DFT results

We ran r²SCAN on the basal 30° Shockley partial in InN (P63mc) (Burgers vector 1/3⟨1-100⟩, line along ⟨11-20⟩, glide plane (0001), core structure: glide set, unreconstructed, dipole array with cores 17 Å apart) (remark: not checked against measurements; the cell has little or no gap, so it may not be converged) and found that its θ_min at the In core is 96 degrees and its widest bond angle at the indium core is 130 degrees. We ran r²SCAN on the Frank partial bounding an intrinsic stacking fault in zinc telluride (No. 216) (b = 1/3⟨111⟩, ξ = ⟨110⟩, SF plane (111), best core geometry from the search, dipole configuration under periodic boundary conditions, core spacing 20 Å) (remark: not checked against measurements) and found that its θ_min at the Zn core is 56 degrees, its widest bond angle at the zinc core is 148 degrees, its lower bound of the signed atomic volume change (Voronoi, vs. bulk) at the zinc core is -14.0 % and its most positive relative deviation of an atom's Voronoi cell volume from its bulk value at the Zn core is 25.0 %. We ran r²SCAN on the 1/2⟨110⟩{001} edge dislocation in gallium phosphide (No. 216) (Burgers vector 1/2⟨110⟩, line along ⟨110⟩, glide plane (001), core structure: 5/7 ring, dipole array with cores 19 Å apart) (remark: not checked against measurements; the crystal between the cell's cores is strongly sheared) and found that its θ_min at the P core is 94 degrees, its widest bond angle at the phosphorus core is 128 degrees, its lower bound of the signed atomic volume change (Voronoi, vs. bulk) at the phosphorus core is -10.9 % and its most positive relative deviation of an atom's Voronoi cell volume from its bulk value at the P core is 18.0 %.